Computed values

## TaFe2B (space group Cmcm)
HSE06 results
mean density of states in a window of roughly ±0.4 eV centred on E$_{F}$: 0.342 states/eV per atom
spin polarization near E$_{F}$: -0.45 %
highest spin moment of any atom: 2.810 Bohr magnetons

## LaAuTiO$_{4}$ (space group P4/nmm, #129), at p = 9 GPa
PBEsol results
mean density of states in a window of roughly ±0.4 eV centred on E$_{F}$: 0.090 states/eV per atom